First-principles data

rev-vdW-DF2 run on NiCl adsorbed on the Ni/Si termination of NiSi(111) finished: shortest bond from adsorbate Ni to surface Si = 2.22 Å, shortest bond from adsorbate Ni to surface Ni = 2.52 Å, shortest bond from adsorbate Cl to surface Si = 2.22 Å, Ni-Cl bond length within the adsorbate = 2.31 Å